Computed values

InN<sub>2</sub>Ta<sub>2</sub> [P-3m1]; r2SCAN (remark: the magnetic order is undecided); largest site-resolved magnetic moment: 0.11 μ_B; magnetization: 0.05 T; spin polarization ratio at the Fermi energy (absolute value): 58 %
BaCrO<sub>3</sub> [P4/mbm]; r2SCAN; E<sub>f</sub>: -2.6 eV/atom
Ga<sub>2</sub>S<sub>5</sub>Si [P2]; r2SCAN+rVV10; mass per unit volume: 3.21 g cm⁻³; energy relative to competing phases: 12 meV/atom; cohesion energy: 4.06 eV/atom
B<sub>6</sub>Nb<sub>2</sub>O<sub>6</sub>Sc<sub>7</sub> [P-3m1]; r2SCAN; calculated energy band gap: 0.0 eV
W4MnSi2 [Cmme]; r2SCAN (remark: the magnetic order is undecided); largest site-resolved magnetic moment: 1.92 μ_B; magnetization: 0.00 T; spin polarization ratio at the Fermi energy (absolute value): 0.00 %; E(lowest non-FM order) − E(FM): -1 meV per magnetic atom
FeGe<sub>3</sub>Ni<sub>2</sub> [Pnma]; PBEsol; volume per atom: 13 Å3/atom
Co<sub>3</sub>O<sub>5</sub>Zr [Cm]; r2SCAN+U; E<sub>f</sub>: -2.0 eV/atom
NaMnP [R-3m]; HSE06; calculated direct gap E<sub>g</sub>^dir: 1.74 eV